According to PBEsol on HSE06 bands with spin–orbit coupling, BeS [No. 164] has a μ$_{h}$ (300 K, directional average) of 43.32 cm² V⁻¹ s⁻¹, an in-plane (ab) hole mobility at 300 K of 14.24 cm² V⁻¹ s⁻¹ and a μ$_{h}$ along c at 300 K of 101.5 cm² V⁻¹ s⁻¹.
At the PBEsol on HSE06 bands with spin–orbit coupling level, AlB3P4 [Cm] (+0.8% biaxial strain in the (010) plane) (remark: doubtful) shows a μ$_{h}$ (300 K, directional average) of 747.8 cm² V⁻¹ s⁻¹, an average hole drift mobility in the plane of strain at 300 K of 333.4 cm² V⁻¹ s⁻¹ and a hole mobility perpendicular to the strained plane at 300 K of 1577 cm² V⁻¹ s⁻¹.
According to PBEsol on HSE06 bands with spin–orbit coupling, half-Heusler TiPtGe [No. 216] (remark: doubtful: the result may have an error that comes from the set-up or the analysis) has a μ$_{h}$ (300 K, directional average) of 85.83 cm² V⁻¹ s⁻¹, an average hole drift mobility in the plane of strain at 300 K of 85.83 cm² V⁻¹ s⁻¹ and a hole mobility perpendicular to the strained plane at 300 K of 85.83 cm² V⁻¹ s⁻¹.
According to PBEsol on HSE06 bands with spin–orbit coupling, HfAuIn [F-43m] (remark: doubtful) has a μ$_{h}$ (300 K, directional average) of 87.50 cm² V⁻¹ s⁻¹.
According to PBEsol on HSE06 bands with spin–orbit coupling, Y$_{2}$CS [No. 160] (ε$_{biax}$ = -1.5% in the (11-20) plane) (remark: doubtful) has a μ$_{h}$ (300 K, directional average) of 79.28 cm² V⁻¹ s⁻¹, an average hole drift mobility in the plane of strain at 300 K of 97.86 cm² V⁻¹ s⁻¹ and a hole mobility perpendicular to the strained plane at 300 K of 42.12 cm² V⁻¹ s⁻¹.
At the PBEsol on HSE06 bands with spin–orbit coupling level, 3R-MoTe$_{2}$ shows a μ$_{h}$ (300 K, directional average) of 63.70 cm² V⁻¹ s⁻¹ and an in-plane (ab) hole mobility at 300 K of 84.02 cm² V⁻¹ s⁻¹.
According to PBEsol on HSE06 bands with spin–orbit coupling, KNaZn2Sb2 [P-3m1] has a μ$_{h}$ (300 K, directional average) of 393.4 cm² V⁻¹ s⁻¹, an in-plane (ab) hole mobility at 300 K of 572.8 cm² V⁻¹ s⁻¹ and a μ$_{h}$ along c at 300 K of 34.64 cm² V⁻¹ s⁻¹.
According to PBEsol on HSE06 bands with spin–orbit coupling, ordered Ge$_{0.125}$Si$_{0.875}$ [No. 156] (ε$_{biax}$ = -0.5% in the (10-10) plane) (remark: doubtful) has a μ$_{h}$ (300 K, directional average) of 2660 cm² V⁻¹ s⁻¹, an average hole drift mobility in the plane of strain at 300 K of 3144 cm² V⁻¹ s⁻¹ and a hole mobility perpendicular to the strained plane at 300 K of 1691 cm² V⁻¹ s⁻¹.
At the PBEsol on HSE06 bands with spin–orbit coupling level, TiSiC$_{2}$ [No. 115] shows a μ$_{h}$ (300 K, directional average) of 196.2 cm² V⁻¹ s⁻¹ and an in-plane (ab) hole mobility at 300 K of 119.9 cm² V⁻¹ s⁻¹.
According to PBEsol on HSE06 bands with spin–orbit coupling, ordered Si$_{0.5}$Ge$_{0.5}$ [No. 187] (at 6 gigapascals) (remark: doubtful) has a μ$_{h}$ (300 K, directional average) of 6504 cm² V⁻¹ s⁻¹ and an in-plane (ab) hole mobility at 300 K of 8349 cm² V⁻¹ s⁻¹.